Simulation summary

Within DFT-r2SCAN, a Ga atom (bonded to 5 O; 3.98 Å from the defect) at an O vacancy holding two H (charge +2; as one H on metal and a hydroxyl; the missing O was bonded to 3 Zn; nearest metals Zn at 1.8 Å, Zn at 2.2 Å, Zn at 2.5 Å, Zn at 3.2 Å and In at 3.7 Å) in a-InGaZnO4 model prepared by cooling at 270 K/ps (remark: such values missed their lab check; a learned potential made the glass) is found to have a ⁷¹Ga quadrupole coupling constant (C_Q) of 13.8 MHz and an electric field gradient asymmetry parameter of 0.11.